r2SCAN ΔSCF on r2SCAN+rVV10 geometries gives a surface Cu atom (bonded to H and 8 Cu, and to Si of the adsorbate; 0.1 Å above the adsorbate-free surface's top heavy atom; one of 3 alike) beside reacted SiH3(NiPr2) (split into C6H16NSi (on Cu) and H (on Cu)) on adsorbate-free Cu(100) (θ = 0.99 nm⁻²) (remark: its lab check passed, but had no case like this; other products may be lower) a core-level Cu 2p3/2 binding energy (from the Fermi level, calibrated to one measured line) of 933.02 eV, a core-level Cu 2p3/2 binding-energy shift (relative to the substrate's own line) of 0.21 eV, an initial-state part of the Cu 2p3/2 shift (relative to the substrate's own line) of 0.16 eV and a final-state (screening) part of the Cu 2p3/2 shift (relative to the substrate's own line) of 0.05 eV.